Simulation summary

Calculations on Ba3Ir2Ga3 (Cmcm) with DFT-r2SCAN yield a shear modulus G of 14.2 GPa, an E of 38.2 GPa, a negative ratio of transverse to axial strain of 0.35, a density of 7.72 g cm⁻³, an incompressibility K of 36.7 GPa and an A^U of 0.93. Calculations on Br$_6$K$_2$Th (P2$_1$/c) with r²SCAN+rVV10 yield a K-site V$_{zz}$ of -0.57 ×10²¹ V/m², a K quadrupolar asymmetry parameter η$_Q$ of 0.26, a magnitude of the K quadrupole coupling constant of 0.834 MHz, a K NQR frequency ν$_{NQR}$ (highest line) of 0.421 MHz, a Th-site V$_{zz}$ of 4.83 ×10²¹ V/m² and a Th quadrupolar asymmetry parameter η$_Q$ of 0.55. Calculations on AgSc$_3$Zr$_2$ (P4/mmm) with DFT-r2SCAN yield an avg. Bader charge (Sc) of 1.17 e, an avg. Bader charge (Zr) of -1.04 e and an avg. Bader charge (Ag) of -1.42 e. With r²SCAN+U+rVV10, we obtain for AgBr$_6$CrTl$_2$ (P2$_1$/c) an absolute value of the spin moment μ$_S$ at the Cr site (SOC included) of 2.96 Bohr magnetons. With DFT-r2SCAN, we obtain for AsCaO$_6$Pd (P312) an avg. Bader charge (Ca) of 1.68 e, an avg. Bader charge (Pd) of 1.61 e, an avg. Bader charge (As) of 2.87 e and an avg. Bader charge (O) of -1.03 e. With DFT-r2SCAN, we obtain for ScNbGa (P4/nmm) (remark: elastically unstable) a C11 of 132 GPa, a C12 of 138 GPa, a C13 of 52.2 GPa, a C33 of 208 GPa, a C44 of 61.5 GPa and a C66 of 97.2 GPa. With r²SCAN shifted to the HSE06 gap, we obtain for AgF$_3$Pd (P2$_1$/m) a long-wavelength index of refraction of 2.00, a clamped-ion dielectric permittivity ε(∞) of 4.01, a refractive index n (λ = 589 nm) of 2.11, a birefringence in the long-wavelength limit of 0.172, a birefringence at 589 nm of 0.221 and an optical absorption edge at 1 μm⁻¹ (direct transitions only) of 2.74 eV. Calculations on V2RuGe (Ama2) with DFT-r2SCAN yield a C11 of 378 GPa, a C12 of 138 GPa, a C13 of 127 GPa, a C22 of 360 GPa, a C23 of 169 GPa and a C33 of 385 GPa. With r²SCAN+rVV10, we obtain for As$_2$Bi$_3$TeY$_6$ (C2/m) an ω$_p$ of 2.91 eV, an RMS Fermi velocity of 6.81 ×10⁵ m/s, a ρ$_{0λ}$ product of 40.5 ×10⁻¹⁶ Ω m², a ħω_p,min of 2.60 eV, a plasma frequency along the direction where it is highest of 3.14 eV and a figure of merit ρλ along the optimal transport axis of 35.3 ×10⁻¹⁶ Ω m². Calculations on Rb2RuTe3O12 (R-3m) with DFT-r2SCAN yield an absolute value of the spin moment μ$_S$ at the Ru site (SOC included) of 1.14 Bohr magnetons. Calculations on Fe4RhAl5 (Pmmm) with DFT-r2SCAN yield a compression modulus of 145 GPa. Calculations on Cu$_3$La$_2$Pd$_4$ (Cmce) with DFT-r2SCAN yield an avg. Bader charge (La) of 1.51 e, an avg. Bader charge (Pd) of -0.68 e and an avg. Bader charge (Cu) of -0.10 e. With r²SCAN+rVV10 shifted to the HSE06 gap, we obtain for BaTcBr6 (C2/m) a principal index of refraction at λ = 589 nm with vibration direction 28° from c of 2.48, an index of refraction along b at a wavelength of 589 nm of 2.48 and a principal refractive index at 589 nm (47° from a) of 2.55. With DFT-r2SCAN, we obtain for CuInTiZr (P4mm) an In 5s electron count per atom (filled states) of 1.1, a barycentre of the filled part of the In 5s band referenced to the Fermi energy of -6.28 eV, an In 5p electron count per atom (filled states) of 2.4 and a barycentre of the filled part of the In 5p band referenced to the Fermi energy of -2.99 eV. Calculations on CaNi4Cu8 (I4/mmm) with DFT-r2SCAN yield a bulk resistivity times mean free path along the axis where the product is largest of 12.5 ×10⁻¹⁶ Ω m². Calculations on AgLaMg$_2$ (Cmcm) with DFT-r2SCAN yield an unscreened Drude ħω_p of 3.37 eV, a minimum Drude plasma frequency over polarization directions of 3.05 eV, a position of the lowest plasmon resonance of 10.69 eV, a plasmonic figure of merit −ε′/ε″ at 633 nm of 0.63, an absorptance averaged over the solar spectrum in the opaque limit of 34 % and a luminous transmittance of a 10 nm thick film of 25 %.